First-principles data

With RPBE on rescaled r2SCAN geometries, we obtain for an interstitial C atom (C_i) in Ru2Al3 (I4/mmm, No. 139) (lowest-energy site, C coordinated by 2 Al and 4 Ru, C from CH4 with H2 as by-product) (remark: not checked against measurements) a heat of solution without zero-point correction of 3.09 eV and an energy of dissolution (r2SCAN ZPVE included) of 2.56 eV. Calculations on Sb incorporated on the Ti sublattice (SbTi) in TiSi2 (titanium disilicide) (Fddd, No. 70) with PBEsol on r2SCAN geometries (remark: not checked against measurements) yield a solution energy of Sb relative to bulk Sb and bulk Ti of 5.22 eV.